DFT results

1. C on Ga's site with added H near the interface of Al2O3 on GaN(0001), 1.3 Å deep in GaN, interface 1, Ga-face (0001) GaN/Al2O3: r²SCAN (remark: one site in one model; the passivant doesn't stay bonded at the defect; its depth differs with its charge; not checked against measurements) energy of reaction for passivation, with the atomic chemical potential fixed by H2 molecules and E_F at the centre of the GaN band gap (negative if energy is released) -0.78 eV
2. O vacancy–H complex in the interface region of SiO2 on Si(001), model no. 3, 0.3 Å from interface 1 on the Si side: HISS (remark: one site in one model; not checked against measurements) energy of the passivation reaction with respect to free H2 molecules, for a Fermi level at the center of the Si bandgap (negative values exothermic) 0.20 eV